Computed values

H interstitial in amorphous InGaZnO4 (cooling rate 3 K/ps), site-averaged
functional: HISS + transition-state theory with r2SCAN prefactors
remark: a learned potential made the glass; not checked against measurements; leaves out hops that are too fast for the theory, which lowers the mean
common logarithm of the proton jump frequency in s⁻¹ from one O to another over the lowest barrier, charge state +1, at 400 °C: 7.9